Relaxed structures from a DFT study of In on Al's site at the Al core of the 30° Shockley partial in AlAs (F-43m)

They can include metastable forms and reference structures, such as a clean host or a free molecule. Learned potentials proposed many of the starting structures, and made any amorphous part.

The defect in the dipole's cell (Al287As288In), relaxed in r2SCAN:
576
Lattice="21.4726 -19.6914 0.9582 20.3661 19.6914 -0.876 0 0 16.0645" pbc="T T T"
As 12.516 9.421 -0.377
Al 14.853 10.232 -0.254
Al 28.766 10.234 -0.314
As 17.217 6.144 -0.206
As 24.185 6.132 -0.177
Al 26.497 6.945 -0.232
Al 19.543 6.954 -0.174
As 19.515 9.411 -0.187
As 26.463 9.402 -0.235
Al 21.835 10.224 -0.182
As 14.879 12.695 -0.228
Al 17.211 13.511 -0.153
Al 24.149 13.498 -0.177
Al 17.286 3.69 -0.139
Al 24.257 3.676 -0.12
As 21.835 12.682 -0.146
As 17.277 15.97 -0.063
As 24.172 15.957 -0.1
Al 15.238 0.418 0.038
Al 22.067 0.403 0.027
Al 19.609 16.805 -0.041
As 12.994 -0.46 0.126
Al 26.92 -2.846 0.223
Al 13.015 -2.924 0.28
As 29.343 -6.951 0.382
As 31.693 -3.597 0.369
Al 10.743 -6.309 0.465
Al 31.672 -6.081 0.473
As 10.779 -3.897 0.47
As 8.401 -7.015 0.593
Al 6.103 -2.902 0.711
Al 34.048 -2.821 0.827
As 6.152 -0.429 0.851
Al 3.913 0.442 0.958
As 41.282 -0.424 1.065
Al 38.98 0.408 1.13
As 34.211 -0.378 1.228
As 4.239 2.884 1.208
Al 6.598 3.687 1.274
As 6.657 6.148 1.374
Al 34.542 3.746 1.477
As 34.579 6.196 1.513
As 32.235 3.019 1.634
Al 9.002 6.938 1.554
Al 11.35 10.268 1.608
As 11.441 2.82 1.664
As 13.708 6.141 1.708
Al 29.953 7.007 1.657
As 29.934 9.453 1.676
As 9.599 -0.615 1.756
Al 13.764 3.683 1.783
Al 27.724 3.683 1.827
As 20.707 6.135 1.842
As 27.661 6.143 1.769
Al 23.025 6.948 1.832
Al 16.04 6.957 1.789
As 16.024 9.417 1.766
As 22.992 9.405 1.822
Al 18.352 10.23 1.819
Al 25.307 10.217 1.781
As 25.299 12.673 1.814
As 30.08 -0.429 1.918
As 18.456 2.866 1.891
As 25.42 2.861 1.893
Al 20.776 3.679 1.902
As 18.366 12.69 1.856
Al 20.689 13.509 1.873
Al 23.06 16.802 1.936
As 23.255 -0.415 2.038
Al 25.563 0.406 2.003
As 20.741 15.969 1.96
As 16.304 -0.413 2.101
Al 11.787 0.406 2.053
Al 18.606 0.415 2.054
As 18.76 -16.82 2.209
Al 21.075 -15.989 2.171
As 21.144 -13.527 2.247
As 21.072 -3.664 2.19
Al 16.437 -2.87 2.21
Al 23.398 -2.868 2.184
Al 16.519 -12.694 2.31
Al 23.478 -12.738 2.275
As 16.503 -10.237 2.343
Al 18.809 -9.421 2.304
Al 25.853 -9.431 2.344
As 18.821 -6.962 2.269
As 25.813 -6.969 2.296
Al 21.128 -6.116 2.267
As 14.139 -3.706 2.308
As 28.101 -3.687 2.272
Al 30.424 -2.83 2.307
Al 32.213 0.667 2.303
As 23.561 -10.297 2.4
Al 14.179 -6.166 2.351
Al 28.143 -6.146 2.367
Al 9.565 -3.016 2.396
As 30.501 -10.275 2.468
Al 11.889 -9.452 2.465
As 11.879 -7.003 2.497
As 32.842 -6.944 2.513
Al 7.24 -6.208 2.612
Al 35.186 -6.158 2.728
As 7.255 -3.757 2.668
Al 7.503 0.414 2.737
As 35.242 -3.697 2.816
Al 37.595 -2.886 2.911
As 2.845 -0.425 2.976
Al 0.552 0.417 3.034
As 37.82 -0.431 3.115
Al 35.518 0.373 3.215
As 7.821 2.824 3.266
As 35.665 2.855 3.444
Al 33.427 6.994 3.542
Al 10.19 3.594 3.606
As 10.184 6.077 3.59
As 12.517 9.419 3.64
Al 31.142 3.822 3.675
As 31.098 6.255 3.663
Al 12.513 6.943 3.693
Al 28.776 10.244 3.699
As 14.943 2.859 3.831
As 28.886 2.858 3.824
As 17.212 6.136 3.811
As 24.19 6.136 3.838
Al 19.539 6.95 3.844
Al 26.502 6.957 3.781
As 19.516 9.409 3.829
As 26.469 9.414 3.779
Al 14.851 10.237 3.763
Al 21.837 10.226 3.834
As 14.87 12.701 3.79
Al 24.164 13.507 3.838
As 21.947 2.861 3.919
Al 17.275 3.679 3.882
Al 24.256 3.679 3.893
As 21.847 12.688 3.869
Al 17.204 13.512 3.866
As 24.219 15.972 3.914
As 26.688 -0.422 4.045
Al 22.093 0.407 4.035
Al 28.992 0.38 3.963
As 17.26 15.971 3.962
Al 19.59 16.803 3.979
As 19.791 -0.406 4.058
Al 15.083 0.411 4.076
As 22.225 -16.814 4.173
Al 17.6 -15.995 4.23
Al 24.56 -15.999 4.19
As 17.605 -3.693 4.215
As 24.574 -3.696 4.213
Al 19.908 -2.858 4.188
Al 26.898 -2.869 4.246
As 12.746 -0.427 4.19
As 17.667 -13.529 4.3
As 24.639 -13.546 4.283
Al 19.982 -12.707 4.264
Al 26.967 -12.711 4.334
As 19.999 -10.244 4.291
Al 22.321 -9.427 4.319
As 15.351 -6.973 4.344
As 22.305 -6.966 4.266
Al 17.66 -6.15 4.279
Al 24.631 -6.153 4.291
Al 12.957 -2.882 4.301
As 13.056 -10.255 4.446
As 27.021 -10.245 4.362
Al 15.358 -9.428 4.361
As 29.349 -6.946 4.399
As 31.709 -3.587 4.382
Al 29.349 -9.422 4.459
Al 10.688 -6.149 4.489
Al 31.679 -6.075 4.487
As 10.645 -3.658 4.501
As 8.394 -6.994 4.608
Al 6.176 -2.902 4.722
Al 34.087 -2.849 4.83
As 6.441 -0.437 4.816
Al 4.099 0.404 4.947
Al 32.283 0.666 4.891
As 41.215 -0.424 5.095
Al 38.919 0.413 5.166
As 4.275 2.858 5.222
As 34.423 -0.442 5.26
Al 6.619 3.674 5.274
As 6.67 6.138 5.38
Al 34.568 3.754 5.477
As 34.592 6.202 5.53
Al 9.01 6.936 5.564
Al 11.356 10.27 5.626
As 11.397 2.79 5.705
As 32.28 2.998 5.654
As 13.697 6.122 5.728
Al 29.946 7.015 5.687
As 29.93 9.459 5.697
Al 13.741 3.657 5.809
Al 27.713 3.684 5.816
As 27.656 6.145 5.782
Al 16.032 6.948 5.804
Al 23.026 6.946 5.846
As 16.022 9.409 5.778
As 22.991 9.403 5.838
Al 18.351 10.226 5.834
Al 25.305 10.212 5.798
As 25.294 12.667 5.836
As 18.461 2.867 5.906
As 25.411 2.858 5.906
Al 20.78 3.679 5.918
As 20.708 6.135 5.857
As 18.368 12.686 5.868
Al 20.691 13.508 5.884
Al 23.065 16.804 5.937
As 30.276 -0.364 5.96
Al 18.619 0.416 6.04
Al 25.528 0.401 6.034
As 20.746 15.968 5.965
As 16.324 -0.419 6.054
As 23.23 -0.424 6.065
As 18.746 -16.815 6.226
Al 21.065 -15.986 6.188
As 21.074 -3.69 6.203
Al 16.436 -2.875 6.21
Al 23.392 -2.877 6.202
As 21.14 -13.525 6.264
Al 16.531 -12.687 6.324
Al 23.464 -12.705 6.276
As 23.498 -10.243 6.315
Al 18.843 -9.42 6.306
Al 25.827 -9.424 6.347
As 18.819 -6.962 6.29
As 25.821 -6.961 6.313
Al 21.136 -6.148 6.27
As 14.139 -3.713 6.286
As 28.123 -3.668 6.283
Al 30.452 -2.794 6.318
Al 11.656 0.391 6.272
As 16.529 -10.231 6.355
As 11.88 -7.008 6.444
Al 14.182 -6.17 6.351
Al 28.153 -6.132 6.381
As 30.51 -10.278 6.486
Al 11.886 -9.456 6.451
As 32.84 -6.943 6.53
Al 7.234 -6.22 6.641
Al 9.537 -3.013 6.634
As 7.232 -3.774 6.723
Al 35.182 -6.155 6.754
As 35.229 -3.694 6.858
Al 37.58 -2.877 6.939
As 2.871 -0.421 6.92
Al 0.574 0.418 7.002
Al 7.37 0.438 6.96
As 37.769 -0.419 7.174
As 9.542 -0.607 7.256
Al 35.468 0.435 7.304
As 7.785 2.857 7.304
As 35.665 2.893 7.473
Al 10.169 3.611 7.636
As 10.179 6.088 7.609
Al 33.424 7.003 7.554
Al 31.121 3.759 7.666
As 31.11 6.211 7.667
Al 12.512 6.946 7.71
As 12.523 9.421 7.655
Al 28.763 10.234 7.718
As 14.965 2.862 7.844
As 28.853 2.883 7.829
As 17.217 6.146 7.827
Al 26.496 6.944 7.8
As 19.514 9.411 7.845
As 26.461 9.401 7.797
Al 14.857 10.233 7.778
As 14.88 12.695 7.804
Al 29.028 0.433 7.913
As 21.944 2.856 7.938
Al 17.284 3.692 7.893
Al 24.256 3.674 7.912
As 24.184 6.13 7.856
Al 19.542 6.954 7.859
Al 21.835 10.224 7.85
As 21.835 12.682 7.886
Al 17.212 13.511 7.879
Al 24.149 13.497 7.856
As 24.172 15.955 7.933
As 26.726 -0.413 8.032
As 17.277 15.971 7.969
Al 19.609 16.805 7.991
As 19.756 -0.414 8.078
Al 15.237 0.419 8.07
Al 22.066 0.4 8.059
As 22.231 -16.813 8.179
Al 24.563 -15.99 8.185
As 17.588 -3.689 8.232
As 24.583 -3.691 8.226
Al 19.899 -2.869 8.197
As 12.993 -0.459 8.158
Al 17.608 -15.987 8.255
As 17.671 -13.524 8.32
As 24.635 -13.531 8.274
Al 19.985 -12.703 8.282
Al 26.97 -12.72 8.34
As 20.004 -10.242 8.308
Al 22.325 -9.425 8.305
As 22.31 -6.965 8.283
Al 17.649 -6.148 8.296
Al 24.635 -6.15 8.305
Al 13.014 -2.923 8.313
Al 26.908 -2.863 8.255
As 27.004 -10.252 8.36
Al 15.361 -9.424 8.37
As 15.336 -6.966 8.362
As 29.344 -6.952 8.415
As 31.693 -3.597 8.402
As 13.045 -10.232 8.458
Al 29.337 -9.428 8.466
Al 10.742 -6.309 8.497
Al 31.673 -6.081 8.505
As 10.778 -3.897 8.503
As 8.399 -7.015 8.625
Al 6.104 -2.904 8.743
Al 34.048 -2.819 8.859
As 6.154 -0.432 8.883
Al 3.914 0.436 8.988
As 41.281 -0.423 9.097
Al 38.981 0.411 9.162
As 4.243 2.877 9.236
As 34.213 -0.375 9.258
Al 6.6 3.685 9.304
As 6.661 6.145 9.404
Al 34.545 3.749 9.508
As 34.584 6.199 9.544
Al 9.006 6.937 9.585
Al 11.357 10.269 9.638
As 11.442 2.82 9.697
As 32.237 3.02 9.666
As 13.709 6.141 9.741
Al 29.952 7.006 9.688
As 29.932 9.452 9.706
As 9.599 -0.615 9.789
Al 13.764 3.683 9.816
As 27.66 6.142 9.801
Al 16.04 6.958 9.822
As 16.025 9.417 9.799
Al 25.306 10.217 9.814
As 25.299 12.673 9.847
As 18.456 2.867 9.922
As 25.419 2.858 9.924
Al 20.776 3.679 9.934
Al 27.723 3.68 9.859
As 20.706 6.135 9.874
Al 23.024 6.947 9.864
As 22.992 9.405 9.854
Al 18.353 10.231 9.852
As 18.366 12.69 9.889
Al 20.689 13.509 9.905
As 30.08 -0.43 9.95
Al 25.561 0.401 10.035
As 20.741 15.969 9.992
Al 23.06 16.802 9.969
As 16.303 -0.413 10.133
As 23.254 -0.421 10.069
Al 11.787 0.406 10.086
Al 18.605 0.415 10.083
As 18.761 -16.817 10.241
Al 21.076 -15.988 10.202
As 21.077 -3.689 10.211
Al 16.436 -2.87 10.241
Al 23.396 -2.875 10.214
As 21.145 -13.527 10.279
Al 16.525 -12.69 10.34
Al 23.469 -12.712 10.285
As 23.497 -10.25 10.299
Al 18.842 -9.422 10.318
As 18.821 -6.963 10.301
As 25.812 -6.971 10.328
Al 21.138 -6.147 10.282
As 14.137 -3.705 10.34
As 28.098 -3.689 10.303
Al 30.422 -2.831 10.338
Al 32.213 0.668 10.333
As 16.527 -10.234 10.364
Al 25.825 -9.431 10.355
Al 14.178 -6.165 10.382
Al 28.142 -6.147 10.398
Al 9.564 -3.016 10.429
As 30.51 -10.277 10.495
Al 11.885 -9.452 10.493
As 11.878 -7.003 10.528
As 32.843 -6.944 10.545
Al 7.24 -6.207 10.645
As 7.255 -3.757 10.701
Al 35.187 -6.157 10.76
As 35.242 -3.697 10.847
Al 7.503 0.414 10.77
Al 37.596 -2.885 10.942
As 2.845 -0.425 11.007
As 37.82 -0.431 11.146
Al 0.552 0.417 11.065
Al 35.518 0.373 11.247
As 7.821 2.824 11.299
As 35.665 2.856 11.476
Al 10.19 3.594 11.639
As 10.184 6.077 11.623
Al 33.427 6.994 11.571
Al 31.142 3.822 11.706
As 31.098 6.256 11.693
Al 12.513 6.943 11.726
As 12.517 9.419 11.673
Al 28.776 10.244 11.731
As 17.212 6.136 11.844
Al 26.502 6.957 11.813
As 26.469 9.414 11.811
Al 14.851 10.237 11.796
As 14.87 12.701 11.823
As 14.943 2.859 11.864
As 28.886 2.858 11.855
Al 17.276 3.679 11.914
Al 24.256 3.678 11.925
As 24.191 6.136 11.869
Al 19.539 6.95 11.876
As 19.516 9.409 11.862
Al 21.837 10.227 11.867
As 21.847 12.688 11.901
Al 17.204 13.512 11.899
Al 24.164 13.508 11.871
As 24.219 15.973 11.947
Al 28.992 0.38 11.995
As 21.947 2.861 11.95
As 17.26 15.972 11.994
Al 19.59 16.803 12.012
As 19.791 -0.408 12.082
As 26.688 -0.422 12.077
Al 15.083 0.411 12.108
Al 22.093 0.407 12.065
As 22.224 -16.814 12.204
Al 24.559 -15.998 12.207
As 17.605 -3.694 12.244
As 24.574 -3.696 12.245
Al 19.908 -2.86 12.204
As 12.746 -0.427 12.223
Al 17.6 -15.996 12.263
As 17.667 -13.529 12.333
As 24.639 -13.544 12.285
Al 19.982 -12.707 12.295
As 19.999 -10.244 12.324
Al 22.321 -9.427 12.289
As 22.305 -6.966 12.299
Al 17.659 -6.151 12.31
Al 24.631 -6.153 12.322
Al 12.957 -2.882 12.334
Al 26.898 -2.868 12.279
Al 26.967 -12.71 12.359
As 27.022 -10.244 12.364
Al 15.357 -9.429 12.376
As 15.351 -6.974 12.373
As 29.349 -6.945 12.43
As 31.708 -3.588 12.413
As 13.056 -10.255 12.469
Al 29.35 -9.422 12.476
Al 10.688 -6.149 12.521
Al 31.678 -6.075 12.519
As 10.645 -3.657 12.534
As 8.394 -6.994 12.64
Al 6.175 -2.9 12.755
As 6.439 -0.434 12.849
Al 34.086 -2.851 12.861
Al 32.283 0.666 12.922
Al 4.097 0.411 12.977
As 41.215 -0.424 13.127
Al 38.918 0.411 13.198
As 4.269 2.867 13.248
As 34.422 -0.444 13.29
Al 6.615 3.676 13.304
As 6.666 6.141 13.41
Al 34.566 3.751 13.508
As 34.587 6.2 13.561
Al 9.007 6.938 13.595
As 11.397 2.791 13.738
As 32.278 2.997 13.685
Al 29.947 7.016 13.718
As 29.931 9.46 13.728
Al 11.351 10.27 13.656
Al 13.74 3.657 13.842
Al 27.714 3.687 13.848
As 13.696 6.122 13.761
As 27.656 6.147 13.814
Al 16.031 6.948 13.837
As 16.021 9.409 13.812
Al 25.306 10.213 13.831
As 18.462 2.866 13.937
As 25.412 2.862 13.937
Al 20.78 3.679 13.949
As 20.709 6.135 13.889
Al 23.027 6.946 13.878
As 22.991 9.403 13.87
Al 18.35 10.226 13.866
As 18.368 12.686 13.9
As 25.294 12.668 13.868
Al 20.691 13.508 13.917
As 30.277 -0.363 13.992
As 20.747 15.969 13.997
Al 23.065 16.808 13.969
As 16.325 -0.42 14.086
As 23.232 -0.418 14.097
Al 18.621 0.413 14.068
Al 25.53 0.406 14.065
Al 21.064 -15.987 14.219
As 23.562 -10.287 14.216
As 21.069 -3.666 14.225
Al 16.438 -2.875 14.241
Al 23.394 -2.869 14.233
As 18.745 -16.818 14.258
As 21.139 -13.526 14.296
Al 23.473 -12.729 14.287
Al 18.811 -9.421 14.321
As 18.819 -6.962 14.322
As 25.821 -6.959 14.345
Al 21.126 -6.117 14.284
As 14.14 -3.714 14.317
As 28.125 -3.665 14.315
Al 30.454 -2.793 14.35
Al 11.656 0.391 14.305
Al 16.525 -12.691 14.355
As 16.504 -10.234 14.376
Al 25.854 -9.423 14.357
Al 14.183 -6.171 14.382
Al 28.153 -6.13 14.413
As 30.503 -10.276 14.513
Al 11.888 -9.456 14.479
As 11.881 -7.009 14.475
As 32.839 -6.943 14.562
Al 7.235 -6.219 14.673
Al 9.537 -3.012 14.666
Al 35.181 -6.156 14.787
As 7.232 -3.772 14.755
As 35.228 -3.695 14.89
Al 37.58 -2.878 14.971
As 2.872 -0.417 14.952
Al 0.573 0.419 15.034
Al 7.369 0.441 14.992
As 37.768 -0.42 15.207
As 9.541 -0.606 15.288
Al 35.464 0.428 15.336
As 7.782 2.86 15.336
As 35.656 2.884 15.505
As 10.175 6.09 15.641
Al 33.423 7.003 15.587
Al 10.166 3.612 15.668
Al 31.122 3.761 15.698
As 31.109 6.212 15.7
Al 12.509 6.947 15.742
Al 29.034 0.44 15.945
As 14.966 2.861 15.876
As 28.855 2.889 15.862
As 21.945 2.859 15.97
As 19.756 -0.408 16.111
As 26.733 -0.4 16.064
As 22.23 -16.812 16.211
Al 24.562 -15.987 16.218
Al 19.897 -2.862 16.229
Al 17.598 -16.003 16.287
As 24.632 -13.526 16.306
Al 19.961 -12.734 16.314
As 19.868 -10.291 16.341
In 22.325 -9.425 16.34
As 22.311 -6.82 16.314
Al 17.649 -6.147 16.328
Al 24.656 -6.116 16.338
As 17.589 -3.688 16.264
As 24.598 -3.663 16.259
As 17.65 -13.546 16.352
Al 26.968 -12.718 16.372
As 27 -10.25 16.392
Al 15.354 -9.424 16.402
As 15.336 -6.966 16.394
As 13.041 -10.232 16.49
Al 29.334 -9.427 16.498
